DFT results

GGA-PBEsol run on Rh2CoAl3 (P4/mmm) finished: density of states N(E) averaged over approximately EF ± 0.2 eV = 0.304 states/eV per atom, spin polarisation near the Fermi level = 14.28 %, G_Hill = 115.5 GPa, Hill Young's modulus EH = 291.8 GPa, elastic stiffness constant C11 = 330.5 GPa, elastic stiffness constant C12 = 145.5 GPa
HSE run on TaNb6WC4 (P3m1) finished: V/N = 13.7 Å³/atom